DFT results

1. Mn5Ni8Sn3 [R-3m]: r2SCAN+rVV10 elongation of the crystal's equilibrium form 1, ECS flatness 1, weighted surface energy γ̄ (Wulff shape) 1.753 J/m^2, ΔEf (5 nm particle) -0.070 eV/atom
2. AgGaCr4S8 [F-43m]: DFT-r2SCAN (remark: with most of the surface rearranged) elongation of the crystal's equilibrium form 1, ECS flatness 1, weighted surface energy γ̄ (Wulff shape) 0.70 J/m^2, ΔEf (5 nm particle) -0.853 eV/atom, Wadell sphericity of the Wulff polyhedron 0.937